crystal	case	method	remark	log10(k_rev/s⁻¹) at 250 °C
clean ruthenium (0001) surface	reaction HfCp(NMe2)3 → C11H22HfN3* + H* (by C-H scission; HfCp(NMe2)3 = (cyclopentadienyl)tris(dimethylamido)hafnium) at a full inhibitor layer of ethanethiol (bound by EtSH → C2H5S* + ½ H2; 6.3 per nm²), 1.57 nm² slab cell, gas phase at 10 Pa	transition-state theory on r²SCAN+rVV10	not checked against measurements; a product has no bond to the surface, and might desorb; an unconfirmed saddle; with estimated vibrations	-2.1